Within BLYP, In$_{3}$Cu$_{2}$Ni (space group P3m1) (on the lattice of NiAg2In3) is found to have a density of states within about 0.2 eV of the Fermi energy of 0.454 states/eV per atom. Within PBEsol, TiCu4 (space group I4/m) (+1.5% biaxial strain in the (001) plane) is found to have a density of states within about 0.2 eV of the Fermi energy of 0.509 states/eV per atom, an E$_{strained}$ − E$_{unstrained}$ of 1.490 meV/atom and an average in-plane stress (tensile positive) of 1.436 GPa. Within PBEsol, Co5In2Ni (space group R3m) (-2% biaxial strain in the (10-10) plane) is found to have a density of states within about 0.2 eV of the Fermi energy of 1.077 states/eV per atom, a DOS spin polarization near E$_{F}$ of -63.97 %, a maximum site-projected spin moment of 1.868 μ_B, an E$_{strained}$ − E$_{unstrained}$ of 7.056 meV/atom and an average in-plane stress (tensile positive) of -4.228 GPa. Within rMS-RPBEl, NiFe$_{3}$Si$_{4}$ (space group R3) is found to have a density of states within about 0.2 eV of the Fermi energy of 0.234 states/eV per atom, a DOS spin polarization near E$_{F}$ of -19.72 % and a maximum site-projected spin moment of 0.674 μ_B. Within BEEF-vdW, AgCo$_{3}$Rh (space group R3m) is found to have a density of states within about 0.2 eV of the Fermi energy of 1.062 states/eV per atom, a DOS spin polarization near E$_{F}$ of -64.42 % and a maximum site-projected spin moment of 1.885 μ_B. Within r2SCAN+SOC, fcc Fe (space group Fm-3m) is found to have a density of states within about 0.2 eV of the Fermi energy of 0.800 states/eV per atom, a maximum site-projected spin moment of 2.878 μ_B and a maximum absolute local orbital moment of 0.045 μ_B. In experiments on it, the ordered moment is 0.7 μB (γ, for Fe, neutron diffraction). Within r2SCAN-L, Al$_{2}$In$_{2}$NAs$_{3}$ (space group Amm2) (remark: doubtful: the average over energy may be far from the value at the Fermi level itself, and can even change the other way) is found to have a density of states within about 0.2 eV of the Fermi energy of 0.122 states/eV per atom. InHf$_{2}$P (space group P6$_{3}$/mmc) was studied in PBEsol, where its density of states within about 0.2 eV of the Fermi energy equals 0.288 states/eV per atom. Co$_{2}$B$_{3}$ (space group P6$_{3}$/mmc) was studied in TASK, where its density of states within about 0.2 eV of the Fermi energy equals 0.432 states/eV per atom. Within PBEsol, Ir$_{2}$FeZn (space group Fm$\bar{3}$m) is found to have a density of states within about 0.2 eV of the Fermi energy of 0.518 states/eV per atom, a mean magnitude of the group velocity on the Fermi surface of 4.092 10⁵ m/s, a DOS spin polarization near E$_{F}$ of 67.04 %, a G$_{Hill}$ of 102.7 GPa, a Young's modulus (Voigt–Reuss–Hill average) of 272.0 GPa and a C11 of 335.4 GPa. Cu2HgSnSTe3 (space group Cm) (+1% uniaxial strain along [010]) was studied in r²SCAN, where its density of states within about 0.2 eV of the Fermi energy equals 0.048 states/eV per atom, its E$_{strained}$ − E$_{unstrained}$ equals 0.461 meV/atom and its stress along the uniaxial loading direction (positive for tension) equals 0.597 GPa. Al$_{3}$Pd$_{4}$La$_{2}$Si (space group P$\bar{4}$m2) (+2.4% biaxial strain in the (100) plane) was studied in LDA, where its density of states within about 0.2 eV of the Fermi energy equals 0.649 states/eV per atom.